{"formula": "tetragonal Fe₃Pt₂", "sg": "No. 123", "case": "spins ferromagnetic", "xc": "PBEsol", "electronic density of states near the Fermi level (within about 0.4 eV) [states/eV per atom]": 0.851, "DOS spin polarization near E_F [%]": -27.61, "Hill shear modulus [GPa]": 93.07, "Hill Young's modulus E_H [GPa]": 244.1, "second-order elastic constant C11 [GPa]": 366.4, "second-order elastic constant C12 [GPa]": 95.33}
{"formula": "tetragonal MnN", "sg": "No. 119", "case": "+1.5% biaxial strain in the (001) plane, other dimensions held", "xc": "PBE", "electronic density of states near the Fermi level (within about 0.4 eV) [states/eV per atom]": 0.860, "maximum atom-resolved spin moment [Bohr magnetons]": 1.805, "⟨σ_∥⟩ (tension positive) [GPa]": 4.945, "expt.": "unstrained MnN (θ, tetragonally distorted rocksalt, I4/mmm): ordered moment = 3.3 μB (for Mn, 298 K, neutron powder diffraction)"}
{"formula": "FeCl2", "sg": "C2/m", "case": "+1% uniaxial strain along [010]", "xc": "WC", "remark": "not the ground state; doubtful", "electronic density of states near the Fermi level (within about 0.4 eV) [states/eV per atom]": 0.916}
{"formula": "orthorhombic Mo₃ReS₈", "sg": "No. 25", "case": "-4.5% biaxial strain in the (010) plane", "xc": "GFN1-xTB (tight binding)", "remark": "doubtful: it relaxed to a cell whose proportions differ from the given one's by over 8%", "electronic density of states near the Fermi level (within about 0.4 eV) [states/eV per atom]": 0.246, "total energy per atom referenced to zero strain [meV/atom]": 42.59, "⟨σ_∥⟩ (tension positive) [GPa]": -8.824}
{"formula": "hexagonal CaZn₂", "sg": "No. 191", "xc": "r²SCAN", "electronic density of states near the Fermi level (within about 0.4 eV) [states/eV per atom]": 0.583}
{"formula": "MnNi2O4", "sg": "Fd-3m", "xc": "PBEsol", "remark": "not the ground state", "electronic density of states near the Fermi level (within about 0.4 eV) [states/eV per atom]": 0.968, "DOS spin polarization near E_F [%]": -5.59, "maximum atom-resolved spin moment [Bohr magnetons]": 0.301}
{"formula": "Si8CGe7", "sg": "Amm2", "xc": "TPSS", "electronic density of states near the Fermi level (within about 0.4 eV) [states/eV per atom]": 0.061}
{"formula": "monoclinic O₈PbRu₃", "sg": "No. 12", "case": "-3% uniaxial strain along [001], other dimensions held", "xc": "PBEsol", "electronic density of states near the Fermi level (within about 0.4 eV) [states/eV per atom]": 0.566, "total energy per atom referenced to zero strain [meV/atom]": 9.012, "longitudinal stress in uniaxial tension (+) or compression (−) [GPa]": -8.146}